DFT results

| formula | symmetry | case | method | calculated minimum vertical band gap [eV] |
|---|---|---|---|---|
| ZnCdTe2 | P-4m2 | +3.6% biaxial strain in the (001) plane, other dimensions held | PBE0 | 2.345 |